HSE run on Zn on Si's site near the interface of amorphous SiO2 on amorphous InGaZnO4, 5.7 Å into the amorphous SiO2 from interface 2, at a site bonded to 4 O (remark: one site in one model; a metastable level; includes a wider rearrangement of the stack; this method missed its lab check; includes rebonding) finished: vertical transition level relative to the a-InGaZnO4 valence band maximum, q = -2 → -1 = 0.68 eV, structural relaxation energy after vertical charging, q = -2 to q = -1 = 1.32 eV, configuration coordinate displacement ΔQ for the -1/-2 transition = 23.9 amu^½ Å
r²SCAN run on titanium nitride [Fm-3m], ordered alloy with B on 1 of 8 N sites, neutral Ti8N7B cell of symmetry Fm-3m, in tension along [100], other stresses relaxed (remark: not checked against measurements; earlier instabilities weren't tested; the pure host has one before its peak) finished: ideal tensile strength (first maximum of the true stress) = 30.9 GPa, engineering strain at the peak of the tensile stress–strain curve = 15 %, change in ideal tensile strength relative to the pure host = -3.0 %
LC-ωPBE-D3(BJ)/SMD//B3LYP-D4 with no outer waters run on reaction [Sn(C6H4O2)(H2O)2] + C6H4O2²⁻ ⇌ [Sn(C6H4O2)2]²⁻ + 2 H2O in aqueous solution, ligand, in any protonation state: catecholate (remark: the same calculation in ωB97M-V/SMD missed its lab check; the method's mean absolute error on like measurements is 10.4 log units) finished: log K for binding at 25 °C = 20.5
BEEF-vdW on rev-vdW-DF2 geometries run on bare wurtzite ZnO(10-10), ordered monolayer of the phosphonic acid C10H6F17O3P (R-PO(OH)2 → RPO3H* + H*, R = 1H,1H,2H,2H-perfluorodecyl, H* on a surface anion), 2.98 molecules per nm², 1 per cell (remark: this kind of calculation missed its lab check; such changes were mostly too negative) finished: work function shift relative to the uncoated surface, from the vacuum potential step in the absence of band bending = 1.29 eV
G₀W₀@r²SCAN + r²SCAN relaxation energies run on HZO [P-1], point defect Re_Hf, an ordered alloy (remark: spin-orbit coupling matters here, and is left out; less sure for a partly filled d or f shell; the host's gap may be too narrow; not converged with the cell's size; not checked against measurements) finished: trap level E_t − E_v (2+/3+) = 1.33 eV
RPBE ΔSCF on r²SCAN+rVV10 geometries run on clean RuAl(110), C atom (bonded to 3 H and C) of intact adsorbed EtNH2, coverage 1.00 per nm² (remark: its lab check passed, but had no case like this) finished: E_B(C 1s) (E_F = 0, calibrated to one experimental line) = 284.92 eV
PBEsol (partly with r²SCAN force constants) + T-matrix and Boltzmann transport run on indium gallium zinc oxide [R3m], vanadium replacing In, ordered model, charge +1, 1 unpaired electron, no free-carrier scattering, 1e20 defects/cm³, 300 K, relaxation-time approximation (remark: the same calculation in r2SCAN missed its lab check on dopants that give free carriers; the defect's scattering is probably a little low; leaves out scattering by the defect's spin or reorientation; the change in the bonds probably reaches beyond the atoms calculated; the real, disordered material conducts heat much less well; sensitive to a small gap between the defect's levels) finished: frequency below which phonons contribute 50% of κ_L = 1.4 THz, phonon mean free path ℓ at which the normalised accumulated κ is 50% = 210 nm
LAK on r²SCAN geometries run on a-GaZnO (Ga:Zn = 5:1), O atom (bonded to 2 Ga and 1 Zn; 2.69 Å from the defect) at an O vacancy holding one H (charge +1; as H on metal; the missing O was bonded to 2 Ga and 1 Zn; nearest metals Ga at 1.6 Å, Zn at 2.3 Å, Ga at 2.8 Å, Ga at 2.8 Å and Ga at 3.2 Å) (remark: such values missed their lab check; a learned potential made the glass) finished: ¹⁷O quadrupolar coupling constant C_Q = 4.50 MHz